Q: What does r2SCAN molecular dynamics give for a recoiling W atom in WSe2 (2H polytype, bonded to 6 Se, 150-atom cell at 0 K, at r2SCAN+rVV10's lattice, kicked along [0.69 0.31 -1 -0.51], 31° from pointing at a bonded neighbour, on a line that passes 1.3 Å from the Se atom 2.2 Å ahead)?
A: The maximum displacement of the primary knock-on atom after a recoil of 27.1 eV is 4.21 Å and the maximum displacement of the primary knock-on atom after a recoil of 29.7 eV is 4.36 Å.

Q: What does r2SCAN molecular dynamics give for a recoiling In atom in InP (F-43m) (bonded to 4 P, 144-atom cell at 0 K, kicked along [-1 -0.72 0.65], 11° from pointing at a bonded neighbour, on a line that passes 0.5 Å from the P atom 2.5 Å ahead)?
A: The maximum displacement of the primary knock-on atom after a recoil of 17.2 eV is 3.81 Å.

Q: What does r2SCAN molecular dynamics give for a recoiling O atom in HfO2 (monoclinic baddeleyite structure, axes a < b < c, β = 99°, bonded to 4 Hf, 192-atom cell at 0 K, kicked about 3° off [100], 61° from pointing at a bonded neighbour, on a line that passes 1.1 Å from the O atom 2.8 Å ahead)?
A: The maximum displacement of the primary knock-on atom after a recoil of 35.7 eV is 4.81 Å, the maximum displacement of the primary knock-on atom after a recoil of 39.1 eV is 5.37 Å and the maximum displacement of the primary knock-on atom after a recoil of 42.8 eV is 7.60 Å.

Task: estimate the r2SCAN molecular dynamics result for a recoiling Al atom in hexagonal AlN (aluminum nitride) (P6_3mc, hexagonal) (192-atom wurtzite supercell at 0 K, primary knock-on atom bound to 4 N, impulse approx. 3° from [0001] and 3° from aiming at a bonded neighbour, launch line offset 0.1 Å from the N atom 1.9 Å ahead).
Answer: maximum displacement of the primary knock-on atom after a recoil of 97.2 eV 2.08 Å and maximum displacement of the primary knock-on atom after a recoil of 106 eV 4.48 Å

Q: What does r2SCAN molecular dynamics give for a recoiling N atom in hexagonal GaN (gallium nitride) (P6_3mc, hexagonal) (wurtzite-type, 192-atom supercell at 0 K, recoil atom 4-fold coordinated by Ga, launched along [-0.37 1 -0.63 0.32], 20° from head-on with a bonding partner, Ga atom 1.8 Å along the launch line and 0.7 Å off it)?
A: The maximum displacement of the primary knock-on atom after a recoil of 11.9 eV is 1.32 Å, the maximum displacement of the primary knock-on atom after a recoil of 14.3 eV is 1.27 Å, the maximum displacement of the primary knock-on atom after a recoil of 17.2 eV is 1.71 Å, the maximum displacement of the primary knock-on atom after a recoil of 20.6 eV is 2.47 Å, the maximum displacement of the primary knock-on atom after a recoil of 24.8 eV is 3.01 Å and the maximum displacement of the primary knock-on atom after a recoil of 27.1 eV is 3.26 Å.